[DFT-PBEsol] 3-atom copper nucleus on clean WC(0001) (W-terminated), prior to any reaction with the substrate (remark: the same calculation in r2SCAN+rVV10 missed its lab check; the heaped form may be barely stable, or a saddle): energy of the heaped or upright form less the flat-lying form = 1.70 eV
[r2SCAN+rVV10] a 3-atom Mn cluster on TiN(111), with a full layer of NH in the places of the next N, unreacted with the surface (remark: this method missed its lab check; rests on an intact structure that is metastable against reacting with the surface; its magnetic state differs between methods; an idealized termination): energy of the heaped or upright form less the flat-lying form = 0.55 eV
[r2SCAN+rVV10] Mo_3 cluster on α-Al₂O₃(0001) hydroxylated with 15.3 bridging OH per nm², prior to any reaction with the substrate (remark: this method missed its lab check; the flat form isn't level): energy of the heaped or upright form less the flat-lying form = -0.01 eV
[r2SCAN+rVV10] 3-atom Rh cluster supported on α-cristobalite SiO₂(101) with a single-silanol density of 4.9 nm⁻², prior to any reaction with the substrate (remark: this method missed its lab check; may include a change of the surface itself; rests on an intact structure that is metastable against reacting with the surface; the flat form isn't level): energy of the heaped or upright form less the flat-lying form = -0.21 eV
[RPBE] Ti(0001)-supported Al6 cluster, prior to any reaction with the substrate (remark: the same calculation in r2SCAN+rVV10 missed its lab check; a larger cell may hold a lower, longer shape; rests on an intact structure that is metastable against reacting with the surface; the slab's magnetism may be an artefact): energy of the heaped or upright form less the flat-lying form = 0.48 eV
[r2SCAN+rVV10] Ru(0001)-supported Pd4 cluster, prior to any reaction with the substrate (remark: this method missed its lab check; a larger cell may hold a lower, longer shape): energy of the heaped or upright form less the flat-lying form = 1.65 eV
[r2SCAN+rVV10] TaC(100)-supported Ag_6 cluster (bare support), prior to any reaction with the substrate (remark: this method missed its lab check): energy of the heaped or upright form less the flat-lying form = 0.01 eV
[DFT-PBEsol] cluster of 6 Au atoms on the clean β-Si₃N₄(0001) surface, prior to any reaction with the substrate (remark: the same calculation in r2SCAN+rVV10 missed its lab check; the surface is metastable, as it has a lower form; the flat form isn't level): energy of the heaped or upright form less the flat-lying form = -0.13 eV
[RPBE] RuAl(110)-supported Ru_4 cluster (bare support), prior to any reaction with the substrate (remark: the same calculation in r2SCAN+rVV10 missed its lab check): energy of the heaped or upright form less the flat-lying form = 1.58 eV
[HSE06+D3(BJ)//r2SCAN+rVV10] a 2-atom Ru cluster on a free monolayer of MoS2, with one top S in 16 missing, unreacted with the surface (remark: the same calculation in r2SCAN+rVV10 missed its lab check; only one of the forms has an atom in the vacancy; the program warned about an electronic state; the heaped form may be barely stable, or a saddle): energy of the heaped or upright form less the flat-lying form = 3.23 eV
[r2SCAN+rVV10] a 3-atom Al cluster on bare GaN(10-10), unreacted with the surface (remark: this method missed its lab check; the program warned about an electronic state): energy of the heaped or upright form less the flat-lying form = 1.17 eV
[r2SCAN+rVV10] cluster of 6 Ir atoms on a MoSe₂ monolayer, prior to any reaction with the substrate (remark: this method missed its lab check; the program warned about an electronic state): energy of the heaped or upright form less the flat-lying form = -1.50 eV